At the PBE level, cubic MoK3F6 (Fm-3m) (at 5 gigapascals) shows a largest atomic spin magnetic moment of 2.440 Bohr magnetons.